First-principles data

* In₃AsSSe₂ [Pmn2₁]: HISS calculated Eg (direct) 1.407 eV, hole effective mass mh* harmonically averaged over directions 1.081 m₀
* copper indium sulfide (CuInS₂) [R3m], (11-20)-oriented surface, 7.8 Å film: N12-SX calculated Eg (direct) 1.311 eV; vs measured: bulk CuInS2 (chalcopyrite, I-42d): band gap 1.5 eV (298 K)
* strontium tellurate (SrTeO₄) [P2/c]: r2SCAN meta-GGA calculated Eg (direct) 2.626 eV
* ZrSnS₂Se₂ [C2/m], 2D sheet, 2 layers: rVV10 (remark: doubtful: the gap is so narrow that the bands may be crossed or inverted) calculated Eg (direct) 0.747 eV
* LiPoO₂Br(001) [P2₁/m], 14.4 Å film: HSEsol calculated Eg (direct) 2.907 eV
* dipotassium ditelluride (KTe) [P6₃/mmc], (11-20)-oriented surface, 11.1 Å film: HSE06 hybrid DFT calculated Eg (direct) 1.614 eV
* HfSSe [C2/m], 2D sheet, 1 layer: HSE06+D3(BJ) calculated Eg (direct) 1.556 eV, hole effective mass mh* harmonically averaged over directions 0.206 m₀
* Ba₂CdBi₂ [Cmc2₁]: HSEsol calculated Eg (direct) 0.417 eV, hole effective mass mh* harmonically averaged over directions 0.157 m₀